First-principles data

| Compound | System | Theory | Remark | Core-level C 1s binding energy (from the vacuum level of the adsorbate-free surface, calibrated to one measured line) [eV] |
|---|---|---|---|---|
| α-cristobalite SiO2(101) with 4.9 single silanols per nm² | C atom (in C3H8Si; bonded to 3 H and Si; one of 2 alike) of the adsorbed product of the step O-SiMe3* + H → O-SiMe2(CH2)* + H2 (earlier: SiMe3(NMe2) binds at O-H and loses NMe2 as HNMe2), coverage 0.61 per nm² | PBEsol ΔSCF on r2SCAN+rVV10 geometries | its lab check passed, but had no case like this; the product may have lower forms | 289.76 |